* free-standing (112) slab of tetragonal (P42/nmc) HfO₂ with 8 cation layers, Miller indices referred to a 3.6 × 3.6 × 5.2 Å cell, clean surface: r²SCAN+rVV10 (remark: not checked against measurements; it may have no barrier to the lower form; only metastable) layer-resolved ECoN, cation layer 1 from the higher-E_vac surface 5.1, layer-resolved ECoN, cation layer 2 from the higher-E_vac surface 6.6, layer-resolved ECoN, cation layer 3 from the higher-E_vac surface 6.6, layer-resolved ECoN, cation layer 4 from the higher-E_vac surface 7.0, layer-resolved ECoN, cation layer 5 from the higher-E_vac surface 7.0, layer-resolved ECoN, cation layer 6 from the higher-E_vac surface 6.6
* unsupported (1̄01) nanosheet comprising 8 cationic layers of m-Hf₀.₅Zr₀.₅O₂ (P21/c), alternately stacked Hf and Zr planes, NH replacing O at a coverage of 3 per 35 Å² cell on each face: r²SCAN+rVV10 (remark: not checked against measurements) ECN of cation layer 1 from each surface, averaged over the two sides 5.8, ECN of cation layer 2 from each surface, averaged over the two sides 6.7, ECN of cation layer 3 from each surface, averaged over the two sides 6.8, ECN of cation layer 4 from each surface, averaged over the two sides 6.7
* unsupported (101) nanosheet comprising 8 cationic layers of m-ZrO₂ (P21/c), adsorbate-free: r²SCAN+rVV10 (remark: not checked against measurements) ECN of cation layer 1 from each surface, averaged over the two sides 4.8, ECN of cation layer 2 from each surface, averaged over the two sides 5.9, ECN of cation layer 3 from each surface, averaged over the two sides 6.7, ECN of cation layer 4 from each surface, averaged over the two sides 6.6
* free-standing rs-MgO(110) (bulk space group Fm-3m, thickness of 10 cation layers), 2×2 slab, coverage of 5 H₂O per 50 Å² on each face: r²SCAN+rVV10 (remark: not checked against measurements) ECN of cation layer 1 from each surface, averaged over the two sides 5.8, ECN of cation layer 2 from each surface, averaged over the two sides 6.0, ECN of cation layer 3 from each surface, averaged over the two sides 6.0, ECN of cation layer 4 from each surface, averaged over the two sides 6.0, ECN of cation layer 5 from each surface, averaged over the two sides 6.0
* a free-standing (100) film of 3 cation layers cut from brookite (Pbca) TiO2, indexed on a 9.2 × 5.4 × 5.1 Å cell, bare: r²SCAN+rVV10 (remark: not checked against measurements) layer-resolved ECoN, cation layer 1 from the higher-E_vac surface 4.4, layer-resolved ECoN, cation layer 2 from the higher-E_vac surface 5.9, layer-resolved ECoN, cation layer 3 from the higher-E_vac surface 4.3